Calculated properties

an O vacancy holding one H in amorphous In-Hf-Zn oxide (In:Hf:Zn = 3:1:2) by HISS (remark: a learned potential made the glass; not checked against measurements) → site-to-site spread (SD) of the lowest single-jump barrier, metal-site H to OH, q = +1 0.33 eV, standard deviation of the easiest single hop's barrier height over sites, for H hopping from metal to metal in charge state +1 0.59 eV
MeCpH adsorbed on Hf/N-terminated HfN(100), MeCpH: 1-methylcyclopentadiene by r2SCAN+rVV10//rev-vdW-DF2 (remark: the same calculation in rev-vdW-DF2 missed its lab check) → E_ad (negative = bound) -2.18 eV, reaction energy of formation from gaseous CH4 and gaseous H2 5.13 eV
a free-standing (10-10) film of 6 cation layers cut from wurtzite (P63mc) ZnO, 2×1 cell, bare, doped with 1 Ga for Zn and 1 N for O per 34 Å² cell, dopants in the second cation layer by one-shot HSE06 on r2SCAN+rVV10 orbitals and geometries (remark: the same calculation in r2SCAN+rVV10 missed its lab check) → E_seg(Ga) vs. slab center, negative means segregation is favored -0.111 eV per Ga
m-zirconia, copper at the zirconium position (Cu_Zr), N↑ − N↓ equivalent to 3 μB at q = +2 and 2 μB at q = +1 by HSE06 (remark: the same atoms are lower as another defect; the spin is unsure; such energies were too low in their lab check) → vertical emission energy for radiative capture of an electron by the defect in charge state +2 3.73 eV
6-layer WS2 slab with layer registry AbA BcB CaC AbA CaC AbA, anions in capitals, stacking sequence read from the bottom up, capital letters denote anions by r2SCAN+rVV10 (remark: not checked against measurements) → layer 5 character of the conduction-band minimum (bottom layer = 1) 0.00 %, layer 6 character of the conduction-band minimum (bottom layer = 1) 0.00 %
adsorbate-free cubic-phase TaN(100) with structural distortion, O atom (bonded to C and Si, and to Ta of the surface; O-C 1.43 Å, O-Si 1.84 Å, O-surface Ta 2.21 Å; one of 2 alike) of intact adsorbed Si(OEt)4, adsorbed at an areal density of 0.65/nm² by RPBE ΔSCF on r2SCAN+rVV10 geometries (remark: its lab check passed, but had no case like this; the thin slab distorts; the surface is metastable, as it has a lower form; the slab is probably too thin, so it may be 0.4 eV off; the hole is probably overscreened in this small cell) → binding energy of the O 1s photoemission line (zero at the Fermi level, calibrated using one measured line) 532.91 eV
CH3CH2OH* → CH3CHOH* + H* step on iridium(111) carrying 2.5 preadsorbed N,N'-dimethylacetamidinate (Me-amd) ligands per nm², 1.61 nm² cell, Me-amd: N,N'-dimethylacetamidinate by rev-vdW-DF2 → TS C···H distance (bond cleavage) 1.53 Å, ν_imag of the transition state (magnitude, slab frozen) 778 cm^-1, transition-state net Bader charge of the adsorbate -0.02 e, zero-point energy correction to the forward activation energy -0.16 eV
gaseous B(allyl)Cl2, name: (allyl)dichloroborane by binary-encounter-Bethe (BEB) theory on Hartree-Fock orbitals with an ωB97M-V threshold (remark: this method missed its lab check) → peak electron-impact total ionization cross section (TICS) 14.6 Å²
TaB2 (tantalum diboride) (P6/mmm, hexagonal), nickel diffusion via vacancies, replacing tantalum, with a tantalum-site vacancy as its partner by optB86b-vdW on r2SCAN geometries (remark: the same calculation in r2SCAN missed its lab check) → extrinsic diffusion activation energy (fixed vacancy concentration) 4.74 eV
ZnF2 surface with (110) orientation, reaction Zn(PMe3)2* + 2 F* → Zn vacancy + ZnF2(PMe3)2(g) at a top Zn atom (originally bonded to 5 F), surface unit cell of 1.65 nm² by r2SCAN+rVV10 (remark: not checked against measurements; a state may be metastable) → E_des of the etch product 3.78 eV
SiCl2F* → SiClF* + Cl* on the Si/Ti-terminated C54-TiSi2(131) surface (lattice parameters a < b < c) by harmonic transition-state theory on RPBE//rev-vdW-DF2 → log10 of the rate constant of the forward reaction in s⁻¹ at 200 °C 11.9, log10 of the rate constant of the forward reaction in s⁻¹ at 300 °C 12.0, log10 of the rate constant of the forward reaction in s⁻¹ at 400 °C 12.2, 300 °C reverse rate constant per site at unit coverages, log10(k/s⁻¹) 4.9
NH2 on acac-precovered Rh(211) (1.7 acac/nm²), 1.78 nm² cell, acac: acetylacetonate by RPBE//rev-vdW-DF2 (remark: the same calculation in rev-vdW-DF2 missed its lab check on clean surfaces) → reaction energy of formation from gaseous NH3 and gaseous H2 -0.42 eV